Simulation summary

Crystal, Space group, Case, Functional, Remark, E_form [eV]
triclinic TiMo₂NbC₄, P1̄, "neutral antisite Nb on the Mo sublattice (Nb_{Mo}), 32-atom supercell, elemental reference states", rev-vdW-DF2, doubtful: it includes the strain energy of another functional's geometry, -1.2
monoclinic GaAl₅As₃Sb₃, Pm, "neutral antisite As on the Al sublattice (As_{Al}) (site 3 of 5), 48-atom supercell, elemental reference states", AM05, doubtful: it includes the strain energy of another functional's geometry, 1.7
SrCa2Pt8Pd, C2/m, "neutral Pt vacancy (7-fold site), 36-atom cell, from the pure elements", GGA-PBEsol, -, 2.1
orthorhombic K₃Pt₂O₄, Cmcm, "neutral vacancy on the K sublattice (V_{K}) (6-fold site), 36-atom supercell, elemental reference states", PET-OMat-S (machine-learned potential), -, 2.0
Hf3ZrO8, Pmm2, "neutral Zr interstitial, 24-atom cell, from the pure elements", DFT-LDA, doubtful: it includes the strain energy of another functional's geometry, 2.4
tetragonal LaAgCuGe₂, I4̄m2, "neutral antisite Ag on the Cu sublattice (Ag_{Cu}), 25-atom supercell, elemental reference states", r2SCAN+SOC, doubtful: it includes the strain energy of another functional's geometry, 0.1
cubic Sr₂Ca₆IrPd, Fm3̄m, "neutral Pd interstitial (Pdᵢ), 30-atom supercell, elemental reference states", r2SCAN+SOC, doubtful: it includes the strain energy of another functional's geometry, -0.8
monoclinic In₄HgSeTe₂, P2/m, "neutral vacancy on the Se sublattice (V_{Se}), 32-atom supercell, elemental reference states", HSE, doubtful: it includes the strain energy of another functional's geometry, 1.4
Ca9Bi3N2, P-3m1, "neutral C interstitial, 28-atom cell, from the pure elements", r²SCAN, -, -1.1
monoclinic Cd₃ZnS₂Te₂, Pm, "neutral vacancy on the Cd sublattice (V_{Cd}) (site 1 of 3), 32-atom supercell, elemental reference states", HSE, doubtful: it includes the strain energy of another functional's geometry, 4.0
Fe2NiGa, P4/mmm, "neutral Ga-on-Fe antisite, 32-atom cell, from the pure elements", r²SCAN, doubtful: it includes the strain energy of another functional's geometry, 0.3
La2Pd4AgSb3, P-4m2, "neutral Sb vacancy (5-fold site), 30-atom cell, from the pure elements", r2SCAN+SOC, doubtful: it includes the strain energy of another functional's geometry, 2.3